Calculated properties

Within r2SCAN meta-GGA, a scandium–yttrium defect pair (Sc(Hf)–Y(Hf)) in monoclinic HfO2 (charge 0, atom: Y with 7 O at 2.17 to 2.36 Å, part of the defect) is found to have a ground-state Bader charge of Y of 2.24 e.